First-principles data

GGA-PBEsol predicts that ordered Mg$_{0.25}$Cd$_{0.75}$S$_{0.75}$Se$_{0.25}$ (space group Cm, No. 8) has a volume of 25.0 Å³ per atom.
r²SCAN gives TlNa$_{2}$KBrCl$_{3}$ (space group Pm, No. 6) a ΔE$_{f}$ of -1.84 eV atom⁻¹.